DFT results

According to LAK on r2SCAN geometries, a Ga atom (neighbours O at 1.85, 1.94, 1.97, 1.99 and 2.04 Å; nearest metal Ga at 2.84 Å; 4.25 Å from the defect) at an O vacancy holding one H (charge 0; as H on metal; the missing O was bonded to 3 In and 1 Ga; nearest metals Zn at 1.7 Å, Ga at 1.8 Å, In at 2.5 Å, Zn at 2.9 Å and Zn at 3.5 Å) in amorphous oxide with a metal composition of In:Ga:Zn = 3:1:2 (remark: not checked against measurements; a learned potential made the glass; the isotropic part lacks core polarization; this form is never the stable one in HSE06) has an isotropic average Tr(A)/3 of the ⁶⁹Ga hyperfine tensor of 46.8 MHz, a gallium-69 principal hyperfine value of least magnitude of 44.9 MHz, a ⁶⁹Ga HFC tensor principal value of intermediate magnitude of 45.2 MHz and a principal ⁶⁹Ga hyperfine coupling constant of largest magnitude of 50.5 MHz.
At the HSE06 on r2SCAN geometries level, Cr substituting for Ga at the As core of a 30° Shockley partial in gallium arsenide (F-43m, #216) (Burgers vector 1/6⟨112⟩, line along ⟨110⟩, glide plane (111), core structure: glide set, with its core atoms paired along the line, one defect per 16.0 Å of line) (remark: not checked against measurements; includes the potential of a charged line, which depends on the cell) shows an ε(0/-1) − E_VBM,bulk at the core of 0.18 eV.
According to RPBE ΔSCF on r2SCAN+rVV10 geometries, a C atom (in C8H10O2Ru; bonded to 2 H, C and Ru; one of 2 alike) of the adsorbed product of the step Ru(dmbd)(CO)3 → Ru(dmbd)(CO)2* + CO* (dmbd = 2,3-dimethylbutadiene) on clean Co(0001) (at a coverage of 1.19/nm²) (remark: not checked against measurements; the product may have lower forms) has a core-level C 1s binding-energy shift (relative to C bonded to 2 H, C and Ru in gaseous Ru(dmbd)(CO)3, after adding the adsorbate-free surface's work function) of -1.50 eV.
According to ωB97M-V//ωB97X-D3(BJ), the gas-phase ion-pair formation e⁻ + AlCl2(NMe3) → AlCl(NMe3)⁺ + Cl⁻ + e⁻ (remark: not checked against measurements) has a thermochemical threshold Eth(0 K) of 6.99 eV.
According to r2SCAN+rVV10, the reaction [C4H10O3P]H* + Ru(EtCp)2 → [C4H10O3P]Ru(EtCp)* + EtCpH (Ru(EtCp)2 = bis(ethylcyclopentadienyl)ruthenium) at a full inhibitor layer of butylphosphonic acid (bound by BuPO3H2 → PC4H10O3* + ½ H2; 5.4 per nm²), less one molecule per cell, on bare W(110) (1.48 nm² cell) (remark: not checked against measurements; from a constrained structure, not a true saddle; the reference layer relaxed to a lower form) has a ΔE‡ relative to the separated reactants of 5.32 eV and an activation energy Ea referenced to the adsorbed state of 5.89 eV.
At the r2SCAN+rVV10//rev-vdW-DF2 level, I/CoSi₂(111) adlayer system with atomic I on the Si termination (supercell area of 1.12 nm²) (remark: not checked against measurements) shows a mean formation energy per adsorbate at 0.9 per nm², against I2(g) of -1.60 eV, a mean formation energy per adsorbate at 1.8 per nm², against I2(g) of -1.60 eV, a mean formation energy per adsorbate at 2.7 per nm², against I2(g) of -1.60 eV, a mean formation energy per adsorbate at 3.6 per nm², against I2(g) of -1.60 eV, a mean formation energy per adsorbate at 4.5 per nm², against I2(g) of -1.58 eV and a mean formation energy per adsorbate at 5.4 per nm², against I2(g) of -1.52 eV.
At the PBE0-D3(BJ)//ωB97X-D3(BJ) level, gaseous TiCp2 (name: bis(cyclopentadienyl)titanium) (remark: the singlet is spin-contaminated, so the true gap is probably about twice this) shows a triplet-to-singlet electronic energy change of 0.26 eV.
According to CCSD(T)//ωB97X-D3(BJ), the gas-phase reaction e + Al(CF₃)Cl₂ → Al(CF₃)Cl⁺ + Cl + 2e with rearrangement of the fragment ion (remark: not checked against measurements) has a thermochemical threshold Eth(0 K) of 11.34 eV.
According to DFT-r2SCAN, titanium carbide (Fm-3m, #225) has a ⟨q_Bader⟩ (Ti) of 1.76 e and a ⟨q_Bader⟩ (C) of -1.76 e.
According to ωB97M-V//ωB97X-D3(BJ), the gas-phase dissociative ionization e⁻ + ZnMe(CF3) → Zn(CF3)⁺ + CH3 + 2 e⁻ (remark: not checked against measurements) has a thermochemical threshold Eth(0 K) of 11.40 eV.
At the ωB97M-V//PBE0-D3(BJ) level, the gas-phase reaction Al(CH3)2F → Al(CH3)F + CH3 (remark: not checked against measurements) shows a molar enthalpy of reaction at 298 K of 357.6 kJ mol⁻¹.
According to r2SCAN+rVV10, the reaction MoCl5 → MoCl4* + Cl* at a full inhibitor layer of acetone (bound by acetone → C3H5O* + ½ H2; 4.6 per nm²) on clean Mo(110) (surface cell area 1.54 nm²) (remark: not checked against measurements; from a constrained structure, not a true saddle; the adsorbed precursor is ionized, so this holds only at about one per cell; the inhibitors move aside, over an unknown barrier) has an activation energy Ea referenced to the adsorbed state of 0.38 eV.
At the HSE06-D3(BJ)//r2SCAN+rVV10 level, the reaction Si-H* + HfBr4 → Si-HfBr3* + HBr (ligand exchange on a hydrogen-ended surface) on H-covered Si(100)-(2×1) at 1 ML (one H per dimer atom) (1.18 nm² supercell) (remark: not checked against measurements) shows an Ea (relative to the adsorbed state) of 1.62 eV, a ΔETS with reactants at infinite separation as reference of 0.85 eV, a backward barrier from the adsorbed products of 0.24 eV and an overall energy barrier including desorption (largest rise from any state to a later one) of 1.82 eV.
According to HSE06 on r2SCAN geometries, a 3C-SiC crystal (F-43m) with 1.8×10²¹ tin atoms per cubic centimeter incorporated on 3.7% of its silicon sites (regularly spaced neutral dopants, constrained to the pristine r2SCAN cell, no SO coupling) (remark: not checked against measurements) has a zone-folding-corrected conduction-band group velocity relative to the undoped band's, at the Fermi level that one electron per dopant would give of 1, an unfolded conduction band (CB) weight at the Fermi level for an electron density equal to the dopant density of 98 %, a Sn character of the CB (at EF for 1 e⁻ per dopant) of 4.0 % and a replaced-atom character of the undoped conduction band at the energy corresponding to a filling of one electron per dopant of 2.5 %.
According to DFT-r2SCAN, N occupying the oxygen site in a-InGaZnO₄ cooled from the melt at 3 K/ps (Q = 0, N coordination: 1 × Ga at 1.86 Å, 2 × Zn at 1.92, 1.97 Å) (remark: a learned potential made the glass) has a Bader partial charge on that nitrogen of -1.15 e.
According to detailed balance with unit sticking on rev-vdW-DF2, NHNH on N-terminated ε-TaN(10-11) (remark: this method missed its lab check on binding energies) has a log10(kd/s⁻¹) for desorption at 200 °C of -29.9, a log10(kd/s⁻¹) for desorption at 300 °C of -21.7 and a log10(kd/s⁻¹) for desorption at 400 °C of -15.9.
According to r2SCAN + a Boltzmann size-effect model, YPd₂Si₂ (I4/mmm, #139) ((110) single crystal, transport along [1-11], fully diffuse surface scattering (p = 0)) (remark: not checked against measurements; its bulk resistivity comes from a calculation that missed its lab check) has a resistivity of a 5 nm wide square wire at 295 K of 28.5 uOhm cm, a resistivity of a 10 nm wide square wire at 295 K of 19.8 uOhm cm and a resistivity of a 20 nm wide square wire at 295 K of 15.6 uOhm cm.
According to ωB97M-V//ωB97X-D3(BJ), the gas-phase dissociation of the weakly bound complex C₂H₃Cl⁻ into C₂H₃ and Cl⁻ (parent molecule: chloroethylene) (remark: not checked against measurements; the ion is at best metastable) has a dissociation energy at 0 K of 0.35 eV.
At the r2SCAN + spin-orbit coupling level, Ni₃Te₂ (P2₁/m, #11) (r2SCAN cell and atomic positions, with c > a > b) shows a resistivity × mean free path (constant MFP, based on direction-averaged conductivity) of 16.5 ×10⁻¹⁶ Ω m².
According to r2SCAN-D4/SMD//B3LYP-D4 with no outer waters, the aqueous conversion of [Ta(C5H7O2)(OH)4] (octahedral, singlet, ligand bound by 2 carbonyl O) to [Ta(C5H7O2)(OH)4(H2O)] (pentagonal bipyramidal, singlet, ligand bound by 2 carbonyl O) (balanced by liquid water; ligand, in any protonation state: acetylacetonate) (remark: not checked against measurements) has a ΔG° at 25 °C of 33.2 kJ mol⁻¹.
According to scalar-relativistic r2SCAN, an isolated neutral Mo–Pd atom pair (lowest potential curve found, separated-atom asymptote set to zero) (remark: not checked against measurements) has a pair potential V(r) at r = 1.3 Å of 45.24 eV, a pair potential V(r) at r = 1.4 Å of 27.65 eV, a pair potential V(r) at r = 1.5 Å of 16.77 eV, a pair potential V(r) at r = 1.6 Å of 10.00 eV, a pair potential V(r) at r = 1.8 Å of 2.505 eV and a pair potential V(r) at r = 2 Å of -0.481 eV.
According to scalar-relativistic r2SCAN, an isolated pair of neutral H and Rh atoms (lowest electronic state found, the interaction energy over the bare nuclei's repulsion) (remark: not checked against measurements) has a φ(r = 0.6 Å) of 0.0526, a φ(r = 0.7 Å) of 0.0333, a φ(r = 0.8 Å) of 0.0204, a φ(r = 0.9 Å) of 0.0115, a φ(r = 1 Å) of 0.00515 and a φ(r = 1.1 Å) of 0.000657.
According to DFT-r2SCAN, wurtzite-type GaN with gadolinium substituted on 8.33% of the cation sites (zero external stress, single Ga₄₄Gd₄N₄₈ SQS cell, concerted ferroelectric switching via layered hexagonal geometry) has a half the switched polarization along c of 126.6 μC cm⁻².
According to transition-state theory on r2SCAN+rVV10, the reaction O-H* + MoO2(acac)2 → O-MoO(OH)(acac)2* (MoO2(acac)2 = bis(acetylacetonato)dioxomolybdenum) on (0001) surface of β-Si₃N₄ with 6.0 OH and 6.0 NH groups per square nanometre (A = 1.50 nm², P = 10 Pa) (remark: this method missed its lab check on sticking probabilities; a higher saddle may lie on the way; an unconfirmed saddle; from a constrained structure, not a true saddle; the slab has a lower form; with estimated vibrations) has a log10(A / s⁻¹) for the reaction from the adsorbed state at 250 °C of 12.2 and a decadic logarithm of the rate coefficient in s⁻¹ for reaction out of the adsorbed state at 250 °C of 1.3.